DFT results

r2SCAN meta-GGA run on amorphous InGaZnO4 (a-InGaZnO4), Ga atom (with a share of the trapped electrons; neighbours O at 1.88, 1.91 and 2.15 Å; nearest metal Zn at 2.43 Å; 2.56 Å from the defect) at interstitial H (charge -1; as a hydroxyl; nearest metals In at 2.5 Å, Ga at 2.6 Å, Ga at 2.7 Å, In at 2.8 Å and Ga at 2.9 Å) (remark: such values missed their lab check; a learned potential made the glass; metals trap two of the electrons, and in HSE06 such forms are almost never as stable as charge +1; the sign means little, as η is near 1) finished: ⁷¹Ga QCC (C_Q) = 35.2 MHz, quadrupolar asymmetry parameter η_Q = 0.99